Q: What does DD-PBE0 give for V_O in a-Ga-Zn-O (Ga:Zn = 1:1) (Fermi energy at EC, chemical potential set by ½O2) (remark: a learned potential made the glass; not checked against measurements)?
A: The sample-to-sample σ of the lowest-site formation energy plus long-range migration barrier, q = +2 is 0.22 eV.

Q: What does transition-state theory on r2SCAN+rVV10 give for tetrakis(dimethylamido)hafnium adsorbed on bare Pt(111) (1.07 nm² cell) (remark: its electronic state is in doubt)?
A: The Ea(molecular desorption, 250 °C) in the Arrhenius rate law is 4.17 eV, the log10 of the frequency factor for molecular desorption in s⁻¹ at 250 °C is 23.7, the common logarithm of k_des in s⁻¹ for the molecularly adsorbed species leaving intact at 150 °C is -26.0, the common logarithm of k_des in s⁻¹ for the molecularly adsorbed species leaving intact at 250 °C is -16.5, the common logarithm of k_des in s⁻¹ for the molecularly adsorbed species leaving intact at 350 °C is -10.0 and the common logarithm of k_des in s⁻¹ for the molecularly adsorbed species leaving intact at 450 °C is -5.4.

Q: What does r2SCAN-D4/SMD//B3LYP-D4 give for the aqueous cleavage of the B-O bond of [B(OH)2F-OSiH3]⁻ (a cluster model of borosilicate glass) by H3PO4 (microsolvated by 3 additional H2O, c(etchant) = 1 mol/L, dissociative path) (remark: this method missed its lab check; the change with temperature is unreliable)?
A: The log10(k_Eyring/s⁻¹) per bond at 80 °C with 1 mol/L etchant is 7.8 and the log10(k_Eyring/s⁻¹) per bond at 160 °C with 1 mol/L etchant is 7.0.

Q: What does r2SCAN+rVV10 give for a WS2 monolayer on a polar CuGaP2Se6 monolayer ((2×2)/(1×1) heterostructure, polar layer lattice-matched by strain, upon switching its polarization from away from to toward WS2) (remark: not checked against measurements)?
A: The energy change ΔE is -1.45 meV/Å^2, the change in electrostatic potential difference (top vacuum minus bottom vacuum) is 0.683 V, the change in ΔEC (EC of WS2 minus EC of the polar layer) is -0.337 eV and the shift in mean atomic-site electrostatic potential of WS2 with respect to that of the polar layer is 0.313 V.